At the r2SCAN+rVV10 level, the band of the Hf-N stretch of N bonded to two C and Hf (mixed with the skeletal bend at N bonded to two C and Hf; rock of CH3 bonded to N; 2 modes per cell) at the reacting site after the step Ge-O-H* + Hf(NMe2)4 → Ge-O-Hf(NMe2)3* + HNMe2 (earlier: GeCl4 binds at O-H and loses Cl as HCl, then H2O replaces the grafted group's Cl with OH, releasing HCl (three times)) on low-cristobalite SiO2(101) (single-silanol coverage: 4.9 nm⁻²) (computational cell 1.6 nm² in area) (remark: such values missed their lab check in r2SCAN+rVV10; the product may have lower forms) shows a mean harmonic wavenumber weighted by IR intensity of 525 cm-1 and a harmonic wavenumber ν̃ of the deuterated analogue (D instead of H) of 461 cm-1.
According to r2SCAN on r2SCAN+rVV10 geometries, a surface Ta atom (bonded to 4 N, and to Cl of the adsorbate; 0.7 Å below the adsorbate-free surface's top heavy atom) beside reacted SiCl2 (split into ClSi (on N and Ta) and Cl (on Ta)) on adsorbate-free cubic-phase TaN(100) with structural distortion (adsorbate coverage of 0.65 per nm²) (remark: the thin slab distorts; the surface is metastable, as it has a lower form; includes a rearrangement of the slab; other products may be lower) has a net Bader charge of the tantalum atom in the ground state of 1.57 e and a Bader charge on Ta in the core-hole state, including the charge of the hole of 1.04 e.